Calculated properties

| Formula | Space group | Functional | Vzz(Mg) [×10²¹ V/m²] | Asymmetry parameter of the electric field gradient at Mg | abs(CQ) for Mg [MHz] | Maximum magnesium nuclear quadrupole resonance (NQR) frequency [MHz] | Vzz(In) [×10²¹ V/m²] | Asymmetry parameter of the electric field gradient at In |
|---|---|---|---|---|---|---|---|---|
| Mg2Pd5In | Pbam | DFT-r2SCAN | -0.31 | 0.71 | 1.49 | 0.413 | 5.45 | 0.90 |